| crystal | space group | case | functional | VBM depth below vacuum [eV] |
|---|---|---|---|---|
| In5N2PAs2 | R3m | (11-20) surface, thickness t = 5.9 Å | DFT-HSE06 | 5.51 |